Computed values

face-centered cubic Au, (111) surface
functional: r2SCAN
surface energy σ: 0.87 J/m^2
experiment: Au (Fm-3m): mean surface energy 1.41 J/m² (near melting point)

B2 ScCu (Pm-3m), (211) surface
functional: r2SCAN
surface energy σ: 1.57 J/m^2

Zr2KSe4 (P2/m, monoclinic), (001) surface
functional: PBE
surface energy σ: 0.20 J/m^2

GaAcGe (P-3m1, trigonal), (01-12) surface
functional: r2SCAN
surface energy σ: 0.83 J/m^2